lead scandium tantalum oxide (Amm2, No. 38), Pb-site Sb (Sb_Pb), 1-in-6 replacement | PET-OMat-S+D3(BJ) (machine-learned potential) | substitutional energy 0.85 eV
Ba2ZnTeO6 (I4/mmm, No. 139), Ba-site K (K_Ba), 1-in-6 replacement | PET-OMat-S (machine-learned potential) | substitutional energy 4.17 eV
HgZnSTe (R3m), Al substituting for Hg, 1 in 7 | LDA (remark: doubtful: it includes the strain energy of another functional's geometry) | substitutional energy -0.81 eV
Al3GaN4 (Pm-3m, No. 221), Ga-site Ti (Ti_Ga), 1-in-4 replacement | GGA-PBE (remark: doubtful: it includes the strain energy of another functional's geometry) | substitutional energy -1.80 eV
LiPd7 (Fm-3m, No. 225), Li-site Cu (Cu_Li), 1-in-4 replacement | GGA-PBE (remark: doubtful: it includes the strain energy of another functional's geometry) | substitutional energy 1.18 eV
MoSi2-type HfPd2, Pd-site Pt (Pt_Pd), 1-in-18 replacement | MACE-MPA-0 (machine-learned potential) | substitutional energy -0.53 eV
ScAl2N3 (P63mc, No. 186), Sc-site Fe (Fe_Sc), 1-in-6 replacement | MACE-MPA-0 (machine-learned potential) | substitutional energy 3.66 eV
Ta3WMo3 (R3m, No. 160), Ta-site Nb (Nb_Ta) (site 3 of 3), -2.25% biaxial strain in the (0001) plane, 1/12 doping | r²SCAN+rVV10 (remark: doubtful: it includes the strain energy of another functional's geometry) | substitutional energy 0.21 eV
InScZnO4 (R3m), Sn substituting for In, 1 in 4 | GGA-PBE (remark: doubtful: it includes the strain energy of another functional's geometry) | substitutional energy 0.83 eV
Mg2GaAl3O8 (R-3m, No. 166), Al-site Ge (Ge_Al), 1-in-6 replacement | GGA-PBEsol | substitutional energy 5.60 eV
ZrSnTe4 (P-3m1, No. 164), Sn-site In (In_Sn), 1-in-4 replacement | MACE-MPA-0 (machine-learned potential) (remark: doubtful: it includes the strain energy of another functional's geometry) | substitutional energy -0.11 eV
ScSnSe2I (I-4m2), In substituting for Sn, 1 in 5 | GGA-PBE (remark: doubtful) | substitutional energy 0.03 eV